Calculated properties

Formula & Space group & System & Theory & Lattice constant a [Å] & Lattice constant c [Å] & Mean distance from the doped site to its 3 nearest neighbours [Å] & Change in volume per atom [%] \\
\hline
Mo₃HfSe₂Te₆ & P3m1 & point defect As_Te (site 5 of 6), 1 in every 24 substituted & r2SCAN+rVV10 & 3.566 & 27.52 & 2.509 & -0.826 \\